First-principles data

Crystal, Space group, Theory, Theoretical energy band gap [eV]
Fe2GeO5, No. 2, HSE06 hybrid DFT, 3.0
YAl26P27, F-43m, B3LYP, 3.0